Computed values

Q: What does r2SCAN+U give for LiLaNpO5 in C2/c?
A: The quadrupole coupling size (La) is 167 MHz and the highest NQR line (La) is 35.6 MHz.

Q: What does DFT (r2SCAN) give for Hf$_2$ZrPt in P4/mmm, no. 123?
A: The quadrupole coupling size (Zr) is 23.5 MHz and the highest NQR line (Zr) is 7.04 MHz.